Calculated properties

Crystal, Space group, Case, Theory, Remark, Eigenvalue of A(²⁹Si) closest to zero [MHz], ²⁹Si hyperfine parameter A2 (principal values ordered by magnitude) [MHz], Largest-magnitude principal value of the ²⁹Si hyperfine tensor [MHz]
diamond cubic Si, Fd-3m, "S on Si's site next to Sn on Si's site, charge +1, spin 1/2, about C3v symmetry, nucleus: Si with 3 Si at 2.34 to 2.35 Å and 1 S at 2.41 Å, with the most spin, mean of 3 alike", hybrid DFT (HSE06), probably depends on the cell's size; the isotropic part lacks core polarization, -15.6, -15.7, -53.8
3C-silicon carbide, F-43m, "substitutional Ag on the Si site, 3C polytype, charge 0, spin 3/2, about Td symmetry, nucleus: Si with 4 C at 1.88 to 1.89 Å, 5.34 Å from the atom with the most spin, mean of 12 alike", hybrid DFT (HSE06), the isotropic part lacks core polarization, 0.43, 0.79, 0.86